Simulation summary

dimerized (100) surface of Si0.5Ge0.5 with (2×1) periodicity and one chlorine atom adsorbed on each dimer atom, surface Si atom (bonded to Cl, Si and Ge, and to 2 O of the adsorbate; 1.3 Å below the adsorbate-free surface's top heavy atom) beside reacted H2O2 (split into 2 × OH (on Si)), surface coverage 0.82 nm⁻² by r2SCAN on r2SCAN+rVV10 geometries (remark: one random arrangement of the alloy; other products may be lower) → ground-state Bader charge of Si 1.78 e, Bader atomic charge q(Si) in the core-hole final state, hole charge counted 1.03 e